LAK on r²SCAN geometries run on amorphous oxide of In and Ga in the atomic ratio 3:1, In atom (with a share of the trapped electrons; neighbours O at 2.11, 2.15, 2.15 and 2.21 Å; nearest metal In at 2.86 Å; 3.98 Å from the defect) at interstitial H (charge -1; as a hydroxyl; nearest metals In at 2.5 Å, In at 2.6 Å, In at 2.8 Å, In at 3.0 Å and In at 3.3 Å) (remark: such values missed their lab check, which had only other elements; a learned potential made the glass; it may ionize in a larger cell; metals trap two of the electrons, and in HSE06 such forms are almost never as stable as charge +1) finished: quadrupole coupling C_Q of ¹¹⁵In = 244 MHz, field-gradient asymmetry η = 0.63
HSE06 on r²SCAN geometries run on amorphous oxide of In and Zn in the atomic ratio 2:1, In atom (bonded to 5 O at 2.01 to 2.21 Å), quenched structure 8, no defects (remark: such values missed their lab check, which had only other elements; a learned potential made the glass) finished: quadrupole coupling C_Q of ¹¹⁵In = 406 MHz
HSE06 ΔSCF on r²SCAN geometries run on amorphous In-Ga-Zn oxide (In:Ga:Zn = 2:3:1), O atom (neighbours Ga at 1.83 Å (which has 4 O), In at 2.12 Å (4 O), In at 2.13 Å (4 O); 2.69 Å from the defect) at an O vacancy (charge 0; the missing O was bonded to 3 In; nearest metals In at 1.4 Å, In at 2.1 Å, In at 2.2 Å, Ga at 3.1 Å and Zn at 3.3 Å) (remark: not checked against measurements; a learned potential made the glass) finished: core-level O 1s binding-energy shift (relative to its element's mean in the defect-free film) = -0.11 eV
r²SCAN+rVV10 run on α-cristobalite SiO2(101) with 4.9 single silanols per nm², reaction O-Zr(NEtMe)3* + H2S → O-Zr(NEtMe)2(SH)* + HNEtMe (co-reactant's ligand exchange; following O-H* + Zr(NEtMe)4 → O-Zr(NEtMe)3* + HNEtMe; the grafted Zr is bonded to one O and one OH of the surface), 1.63 nm² cell finished: length of the new Zr-S bond in the product = 2.54 Å, length of the new H-O bond in the product = 0.97 Å